First-principles data

[optB88-vdW//rev-vdW-DF2] reaction Ir(CH₂CHCH₂)(CO)₃* + O* → Ir(CH₂CHCH)(CO)₃* + OH* on the Ir(111) surface (remark: the same calculation in rev-vdW-DF2 missed its lab check; a bond is so stretched that an adsorbate may be little more than its pieces; a ligand is bound by another atom than usual): barrier height from the separately adsorbed reactants = 1.45 eV
[RPBE//rev-vdW-DF2] reaction MoCp2* + O* → Mo(Cp)* + cyclo[CH(O)CHCHCHCH]* on Mo(321) (remark: the barrier may be far too high, as the path may not begin at the reactant's lowest pose; only an estimate, as no saddle converged): barrier height from the separately adsorbed reactants = 2.83 eV
[rev-vdW-DF2] the reaction TaI5* + SiH3* → TaI4* + SiH3I* on Si-terminated TaSi2(10-12) (remark: this method missed its lab check; close to its periodic image, so may depend on the cell's size; the barrier may be far too high, as the path may not begin at the reactant's lowest pose; further bonds break past the saddle): barrier height from the separately adsorbed reactants = 1.14 eV
[r2SCAN+rVV10//rev-vdW-DF2] the reaction CH2CHCHCHO* + O* → CH2CHCHCO* + OH* on Ru(0001) (remark: the same calculation in rev-vdW-DF2 missed its lab check): barrier height from the separately adsorbed reactants = 1.52 eV
[RPBE//rev-vdW-DF2] Al(CH₃)₂BrCl* + ScBr₂* -> Al(CH₃)BrCl* + Sc(CH₃)Br₂* on Al/Sc-terminated Al₃Sc (111) (remark: the saddle is only one stage's, and another may be higher; DFT didn't follow the whole path): barrier height from the separately adsorbed reactants = 1.01 eV
[optB88-vdW//rev-vdW-DF2] Al(CH₃CH(CH₂)CH₃)3I* + TaI₄* → Al(CH₃CH(CH₂)CH₃)2I* + Ta(CH₃CH(CH₂)CH₃)I4* on the Al-terminated Al₃Ta(110) surface (remark: the same calculation in rev-vdW-DF2 missed its lab check; a lower path, on which other bonds change too, may exist; further bonds break past the saddle): barrier height from the separately adsorbed reactants = 2.28 eV
[r2SCAN+rVV10//rev-vdW-DF2] reaction of surface-bound MoO₂(NH)Br₂ with one hydrogen adatom that leaves MoO₂(NH)Br and HBr adsorbed on the Mo/N-terminated (001) face of beta-phase Mo₂N (remark: the same calculation in rev-vdW-DF2 missed its lab check; close to its periodic image, so may depend on the cell's size; only an estimate, as no saddle converged): barrier height from the separately adsorbed reactants = 1.66 eV
[optB88-vdW//rev-vdW-DF2] reaction Rh(hfac)(CO)2* + O* → Rh(hfac)(CO)* + CO2* on Rh(111), hfac: hexafluoroacetylacetonate (remark: the same calculation in rev-vdW-DF2 missed its lab check; the saddle is only one stage's, and another may be higher; DFT didn't follow the whole path): barrier height from the separately adsorbed reactants = 1.36 eV
[RPBE//rev-vdW-DF2] reaction CH₃N(CH)CHCN(CH₃)CH₃* + O* → CH₃N(CH)CHCN(CH₂)CH₃* + OH* on the Co(0001) surface: barrier height from the separately adsorbed reactants = 1.43 eV
[RPBE//rev-vdW-DF2] reaction CH₃CH* + O* → CH₃C* + OH* on the Ni(111) surface: barrier height from the separately adsorbed reactants = 1.11 eV
[rev-vdW-DF2] reaction CH₃OH* + Cl* → CH₃O* + HCl* on the W(110) surface (remark: this method missed its lab check): barrier height from the separately adsorbed reactants = 1.39 eV
[r2SCAN+rVV10//rev-vdW-DF2] Ti(CH₃)Cl₂* + AlH₃Cl* → TiH(CH₃)Cl₂* + AlH₂Cl* step on the (110) surface of Al₃Ti with Al termination (remark: the same calculation in rev-vdW-DF2 missed its lab check; may include the slab's own magnetism): barrier height from the separately adsorbed reactants = 0.46 eV
[RPBE//rev-vdW-DF2] Al(C₂H₅)₃Cl* + Rh(PF₃)₂* -> Al(C₂H₅)₂Cl* + Rh(C₂H₅)(PF₃)₂* on Al/Rh-terminated RhAl (110) (remark: only an estimate, as no saddle converged; further bonds break past the saddle): barrier height from the separately adsorbed reactants = 1.20 eV
[r2SCAN+rVV10//rev-vdW-DF2] reaction Ni(acac)2* + H* → Ni(acac)* + Hacac* on Al/Ni-terminated NiAl(110), Hacac: acetylacetone (enol), acac: acetylacetonate (remark: the same calculation in rev-vdW-DF2 missed its lab check; only an estimate, as no saddle converged): barrier height from the separately adsorbed reactants = 1.47 eV
[r2SCAN+rVV10//rev-vdW-DF2] formation of PtCl(CO)₂* and SiH₃Cl* from PtCl₂(CO)₂* and SiH₃* on the Si-terminated (011) facet of PtSi (unit cell with b < a < c) (remark: the same calculation in rev-vdW-DF2 missed its lab check; a pose with a barely broken bond is lower; the barrier may be far too high, as the path may not begin at the reactant's lowest pose; further bonds break past the saddle): barrier height from the separately adsorbed reactants = 0.43 eV
[r2SCAN+rVV10//rev-vdW-DF2] reaction Ru(EtCp)2* + H* → Ru(EtCp)* + EtCpH* on Al-terminated RuAl(100), EtCpH: 1-ethylcyclopentadiene (remark: the same calculation in rev-vdW-DF2 missed its lab check; only an estimate, as no saddle converged): barrier height from the separately adsorbed reactants = 2.40 eV
[optB88-vdW//rev-vdW-DF2] reaction NbI₅* + H* → NbI₄* + HI* on Si-terminated NbSi₂(10-12) (remark: the same calculation in rev-vdW-DF2 missed its lab check; further bonds break past the saddle): barrier height from the separately adsorbed reactants = 1.37 eV
[rev-vdW-DF2] reaction Si2H6* + Cl* → SiH3SiH2* + HCl* on Mo/Si-terminated tetragonal MoSi2(110) (remark: this method missed its lab check; an adsorbate has partly split): barrier height from the separately adsorbed reactants = 1.09 eV
[RPBE//rev-vdW-DF2] the reaction NiCp(NO)* + H* → Ni(NO)* + CpH* on Ni/Si-terminated NiSi(111) (remark: the path may rise further; a lower path, on which other bonds change too, may exist; only an estimate, as no saddle converged; further bonds break past the saddle): barrier height from the separately adsorbed reactants = 1.82 eV
[RPBE//rev-vdW-DF2] reaction SiI* + H* → HI* + Si* on Si-terminated ZrSi2(021) (axes c < a < b) (remark: a lower path, on which other bonds change too, may exist; only an estimate, as no saddle converged): barrier height from the separately adsorbed reactants = 1.62 eV